Calculated properties

Q: What does RPBE ΔSCF on r2SCAN+rVV10 geometries give for a surface Mo atom (bonded to H and 10 Mo; level with the adsorbate-free surface's top heavy atom; one of 2 alike) beside reacted Mo(C6H6)2 (split into C12H11Mo (on Mo) and H (on Mo)) on bare Mo(110) (coverage 0.89 per nm²) (remark: its lab check passed, but had no case like this; other products may be lower)?
A: The Mo 3d5/2 core-level binding energy relative to EF (calibrated against one experimental peak) is 227.70 eV and the Mo 3d5/2 chemical shift referenced to the substrate's own Mo 3d5/2 line is -0.19 eV.